Calculated properties

According to DFT-r2SCAN, TeO3 (R-3c) has an electronic permittivity of 4.54, an ionic permittivity of 8.12, a refractive index of 2.13, a birefringence of 0.112, a reflectance below the gap of 0.131 and an electronic polarisability of 5.97 Å³ per formula unit.
At the DFT-HSE06 level, NaLi2Sb (Fm-3m) shows an electronic permittivity of 8.02, a refractive index of 2.83, a birefringence of 0.000, a reflectance below the gap of 0.228 and an electronic polarisability of 13.2 Å³ per formula unit.